DFT results

harmonic transition-state theory on optB88-vdW//rev-vdW-DF2 predicts that the reaction Ru(dmpd)2* → Ru(CH3C(CH2)CHC(CH2)CH2)(dmpd)* + H* on Ru(10-15) precovered with 5.9 O per nm² (1.69 nm² cell, dmpd: 2,4-dimethylpentadienyl) (remark: the same calculation in rev-vdW-DF2 missed its lab check on clean surfaces' barriers; the layer rearranges into a higher form than its reference, and a lower one may exist; the search may have missed a lower arrangement of the layer; may be too fast, as any rise to the separated fragments isn't counted) has a log10 of the forward rate constant in s⁻¹ at 200 °C of 7.3, a log10 of the forward rate constant in s⁻¹ at 300 °C of 8.2, a log10 of the forward rate constant in s⁻¹ at 400 °C of 8.9 and a log10 of the reactive sticking coefficient at 300 °C, neglecting site blocking by the layer of 0.0. harmonic transition-state theory on RPBE//rev-vdW-DF2 gives the reaction Ni(EtCp)* → Ni(cyclo[C(CHCH3)CHCHCHCH])* + H* on Ni/Si-terminated NiSi(010) (axes b < a < c) (remark: the barrier may be too low, as DFT didn't follow the whole path) a log10 of the forward rate constant in s⁻¹ at 200 °C of 5.2, a log10 of the forward rate constant in s⁻¹ at 300 °C of 6.6 and a log10 of the forward rate constant in s⁻¹ at 400 °C of 7.6. harmonic transition-state theory on optB88-vdW//rev-vdW-DF2 predicts that the decomposition of chemisorbed or physisorbed AlH(CH3)Cl to surface-bound Al(CH3)Cl and H on Al/Ru-terminated RuAl(110) (remark: the same calculation in rev-vdW-DF2 missed its lab check on barriers) has a log10 of the forward rate constant in s⁻¹ at 200 °C of 12.6, a log10 of the forward rate constant in s⁻¹ at 300 °C of 12.8, a log10 of the forward rate constant in s⁻¹ at 400 °C of 12.9, a log10(k_rev/s⁻¹) at 300 °C, per site at unit coverages of 13.1 and a common logarithm of the reaction probability per molecule striking the surface from the gas at 300 °C of 0.0. harmonic transition-state theory on RPBE//rev-vdW-DF2 predicts that the splitting of adsorbed SiBr3I into adsorbed SiBr2I and one bromine adatom on the silicon-terminated (210) face of HfSi (axis lengths b < c < a) (remark: an adsorbate has partly split; a pose with a barely broken bond is lower; a lower path, on which other bonds change too, may exist; the barrier may be too low, as DFT didn't follow the whole path; it probably has a faster way to split) has a log10 of the forward rate constant in s⁻¹ at 200 °C of 8.8, a log10 of the forward rate constant in s⁻¹ at 300 °C of 9.3 and a log10 of the forward rate constant in s⁻¹ at 400 °C of 9.6. harmonic transition-state theory on optB88-vdW//rev-vdW-DF2 gives formation of adsorbed acetylacetone (Hacac) from Rh(acac)* and H* on rhodium (100), leaving Rh* (Hacac: acetylacetone (enol), acac: acetylacetonate) (remark: the same calculation in rev-vdW-DF2 missed its lab check on barriers) a log10 k_fwd (s⁻¹ per site, unit coverages) at 200 °C of 1.4, a log10 k_fwd (s⁻¹ per site, unit coverages) at 300 °C of 3.5, a log10 k_fwd (s⁻¹ per site, unit coverages) at 400 °C of 4.9 and a log10(k_rev/s⁻¹) at 300 °C, per site at unit coverages of 5.7. harmonic transition-state theory on RPBE//rev-vdW-DF2 predicts that the reaction CH2CCH(CH2)O* → CH2CH(O)CCH* + H* on Ir(100) has a log10 of the forward rate constant in s⁻¹ at 200 °C of 9.1, a log10 of the forward rate constant in s⁻¹ at 300 °C of 9.8, a log10 of the forward rate constant in s⁻¹ at 400 °C of 10.3 and a log10(k_rev/s⁻¹) at 300 °C, per site at unit coverages of 7.3. harmonic transition-state theory on r2SCAN+rVV10//rev-vdW-DF2 gives the reaction HfCp2NCl* → HfCp2N* + Cl* on Hf/N-terminated HfN(100) (remark: the same calculation in rev-vdW-DF2 missed its lab check on barriers) a log10 of the forward rate constant in s⁻¹ at 200 °C of 3.1, a log10 of the forward rate constant in s⁻¹ at 300 °C of 4.8 and a log10 of the forward rate constant in s⁻¹ at 400 °C of 5.9. harmonic transition-state theory on optB88-vdW//rev-vdW-DF2 predicts that the reaction CH3N(CH3)CH2CH2N(CH2)CH2* → CH3N(CH3)CH2CH2NCH2* + CH2* on Co/Si-terminated CoSi2(110) (remark: the same calculation in rev-vdW-DF2 missed its lab check on barriers) has a log10 of the forward rate constant in s⁻¹ at 200 °C of 8.0, a log10 of the forward rate constant in s⁻¹ at 300 °C of 9.0, a log10 of the forward rate constant in s⁻¹ at 400 °C of 9.7 and a log10(k_rev/s⁻¹) at 300 °C, per site at unit coverages of -2.1. harmonic transition-state theory on RPBE//rev-vdW-DF2 predicts that I transfer from adsorbed SiBr3I to the Si/Ti-terminated C54-TiSi2(131) surface (unit cell with a < b < c) to give SiBr3* and I* (remark: an adsorbate has partly split; it probably has a faster way to split; no saddle, as the path falls straight to the products) has a log10 of the forward rate constant in s⁻¹ at 200 °C of 12.5, a log10 of the forward rate constant in s⁻¹ at 300 °C of 12.5 and a log10 of the forward rate constant in s⁻¹ at 400 °C of 12.5. harmonic transition-state theory on RPBE//rev-vdW-DF2 gives SiH4* dissociation to SiH3* + H* on Si/Mo(321) with 5.4 Si atoms/nm² (in-plane cell area 1.11 nm²) (remark: an adsorbed state may be short-lived; it may split as it lands) a log10 of the forward rate constant in s⁻¹ at 200 °C of 12.8, a log10 of the forward rate constant in s⁻¹ at 300 °C of 12.8 and a log10 of the forward rate constant in s⁻¹ at 400 °C of 12.8. harmonic transition-state theory on RPBE//rev-vdW-DF2 predicts that Mo(CO)6* splitting into Mo(CO)5* and CO* on the (112) facet of tetragonal MoSi2, Si-terminated, with 6.1 Cl per nm² preadsorbed (in-plane cell area 1.65 nm²) (remark: the surface itself rearranges; the search may have missed a lower arrangement of the layer; may include a further rebuilding of the surface; may be too fast, as any rise to the separated fragments isn't counted; the reactant is unbound in this method, so this means little) has a log10 of the forward rate constant in s⁻¹ at 200 °C of -4.2, a log10 of the forward rate constant in s⁻¹ at 300 °C of -1.1 and a log10 of the forward rate constant in s⁻¹ at 400 °C of 1.0. harmonic transition-state theory on rev-vdW-DF2 predicts that the cleavage of SiHCl3* into SiCl3* and H* on the (100) face of Co/Si-terminated CoSi predosed with 2.6 acac per square nanometre (1.56 nm² cell, acac: acetylacetonate) (remark: this method missed its lab check on clean surfaces' barriers; a lower path may have been missed; DFT didn't follow the whole path; may be too fast, as any rise to the separated fragments isn't counted) has a log10 of the forward rate constant in s⁻¹ at 200 °C of 1.6, a log10 of the forward rate constant in s⁻¹ at 300 °C of 3.3, a log10 of the forward rate constant in s⁻¹ at 400 °C of 4.5 and a log10 of the reactive sticking coefficient at 300 °C, neglecting site blocking by the layer of -8.5. harmonic transition-state theory on RPBE//rev-vdW-DF2 gives Ti(CH3)Cl3(a) → TiCl3(a) + CH3(a) on Al-terminated Al3Ti(110) with 5.7 adsorbed C2H5 per nm² (in-plane cell area 1.4 nm²) (remark: an adsorbed state may be short-lived; the program warned about an electronic state; the layer rearranges into a higher form than its reference, and a lower one may exist; a lower path may have been missed; only an estimate, as no saddle converged; may be too fast, as any rise to the separated fragments isn't counted; the reactant is unbound in this method, so this means little) a log10 of the forward rate constant in s⁻¹ at 200 °C of -19.2, a log10 of the forward rate constant in s⁻¹ at 300 °C of -13.7 and a log10 of the forward rate constant in s⁻¹ at 400 °C of -9.8. harmonic transition-state theory on optB88-vdW//rev-vdW-DF2 predicts that the reaction AlCpI* → Al(Cp)* + I* on Al-terminated NiAl(100) (remark: the same calculation in rev-vdW-DF2 missed its lab check on barriers; an adsorbate's ring lies on the surface, and has nearly left its metal) has a log10 of the forward rate constant in s⁻¹ at 200 °C of 10.8, a log10 of the forward rate constant in s⁻¹ at 300 °C of 11.1, a log10 of the forward rate constant in s⁻¹ at 400 °C of 11.3 and a log10(k_rev/s⁻¹) at 300 °C, per site at unit coverages of 8.9. harmonic transition-state theory on RPBE//rev-vdW-DF2 gives the splitting of CH3CH* into CH3* and CH* on the scandium/silicon-terminated (010) face of ScSi (c the shortest axis, b the longest) a log10 of the forward rate constant in s⁻¹ at 200 °C of 3.1, a log10 of the forward rate constant in s⁻¹ at 300 °C of 4.8, a log10 of the forward rate constant in s⁻¹ at 400 °C of 6.1 and a log10(k_rev/s⁻¹) at 300 °C, per site at unit coverages of 0.0. harmonic transition-state theory on optB88-vdW//rev-vdW-DF2 gives the reaction SiH3CH3* → CH3* + SiH3* on Si-terminated tetragonal WSi2(112) precovered with 8.0 Cl per nm² (1.24 nm² cell) (remark: the same calculation in rev-vdW-DF2 missed its lab check on clean surfaces' barriers; the surface itself rearranges; the layer rearranges into a lower form than its reference; the layer has a lower arrangement that the search missed; counts from the reactant's rearranged layer; the top may be too high, as its layer is in a higher form than the reactant's; may include a further rebuilding of the surface; only an estimate, as no saddle converged) a log10 of the forward rate constant in s⁻¹ at 200 °C of -23.6, a log10 of the forward rate constant in s⁻¹ at 300 °C of -17.7 and a log10 of the forward rate constant in s⁻¹ at 400 °C of -13.6. harmonic transition-state theory on RPBE//rev-vdW-DF2 predicts that CH2C(C)CH(ads) → CH2CC(ads) + CH(ads) on Al/Cu-terminated θ CuAl2(101) has a log10 of the forward rate constant in s⁻¹ at 200 °C of -1.5, a log10 of the forward rate constant in s⁻¹ at 300 °C of 1.1, a log10 of the forward rate constant in s⁻¹ at 400 °C of 2.9 and a log10(k_rev/s⁻¹) at 300 °C, per site at unit coverages of 6.5. harmonic transition-state theory on r2SCAN+rVV10//rev-vdW-DF2 gives the reaction Nb(CH3)3Cl2* → Nb(CH3)3Cl* + Cl* on Si-terminated NbSi2(10-12) precovered with 3.3 N(CH3)2 per nm² (1.53 nm² cell) (remark: the same calculation in rev-vdW-DF2 missed its lab check on clean surfaces' barriers; the layer rearranges into a higher form than its reference, and a lower one may exist; the surface itself rearranges; the search may have missed a lower arrangement of the layer; may be too fast, as any rise to the separated fragments isn't counted) a log10 of the forward rate constant in s⁻¹ at 200 °C of 11.6, a log10 of the forward rate constant in s⁻¹ at 300 °C of 12.2 and a log10 of the forward rate constant in s⁻¹ at 400 °C of 12.6. harmonic transition-state theory on r2SCAN+rVV10//rev-vdW-DF2 gives the surface reaction C5H5* → cyclo[CCHCHCHCH]* + H* over Pt(111) (remark: the same calculation in rev-vdW-DF2 missed its lab check on barriers) a log10 of the forward rate constant in s⁻¹ at 200 °C of 1.1, a log10 of the forward rate constant in s⁻¹ at 300 °C of 3.3, a log10 of the forward rate constant in s⁻¹ at 400 °C of 4.9 and a log10(k_rev/s⁻¹) at 300 °C, per site at unit coverages of 7.4. harmonic transition-state theory on optB88-vdW//rev-vdW-DF2 gives the surface reaction CH3N(CH3)CH2CH(O)N(CH3)CH3_ads → CH3N(CH3)CH(O)CHN(CH3)CH3_ads + H_ads on single-crystal Co(0001) (remark: the same calculation in rev-vdW-DF2 missed its lab check on barriers) a log10 of the forward rate constant in s⁻¹ at 200 °C of 0.7, a log10 of the forward rate constant in s⁻¹ at 300 °C of 2.7, a log10 of the forward rate constant in s⁻¹ at 400 °C of 4.1 and a log10(k_rev/s⁻¹) at 300 °C, per site at unit coverages of 5.3. harmonic transition-state theory on RPBE//rev-vdW-DF2 gives the reaction CH3Cl* → CH3* + Cl* on Si-terminated Mo5Si3(110) (remark: the reactant is unbound in this method, so this means little) a log10 of the forward rate constant in s⁻¹ at 200 °C of 11.1, a log10 of the forward rate constant in s⁻¹ at 300 °C of 11.6 and a log10 of the forward rate constant in s⁻¹ at 400 °C of 12.0. harmonic transition-state theory on RPBE//rev-vdW-DF2 predicts that the reaction Al(CH3CH(CH2)CH3)I* → Al(CH3CH(CH2)CH3)* + I* on Al/Cu-terminated η2-CuAl(001) (axes b < c < a) has a log10 of the forward rate constant in s⁻¹ at 200 °C of 10.0, a log10 of the forward rate constant in s⁻¹ at 300 °C of 10.4, a log10 of the forward rate constant in s⁻¹ at 400 °C of 10.7 and a log10(k_rev/s⁻¹) at 300 °C, per site at unit coverages of 8.9. harmonic transition-state theory on optB88-vdW//rev-vdW-DF2 gives the reaction Al(C2H5)2(dmap)* → Al(C2H5)(dmap)* + C2H5* on Al-terminated Ni2Al3(10-11) (dmap: 1-dimethylamino-2-propoxide) (remark: the same calculation in rev-vdW-DF2 missed its lab check on barriers; no saddle was found on the path) a log10 of the forward rate constant in s⁻¹ at 200 °C of 8.4, a log10 of the forward rate constant in s⁻¹ at 300 °C of 9.3, a log10 of the forward rate constant in s⁻¹ at 400 °C of 9.9, a log10(k_rev/s⁻¹) at 300 °C, per site at unit coverages of 3.5 and a common logarithm of the reaction probability per molecule striking the surface from the gas at 300 °C of 0.0.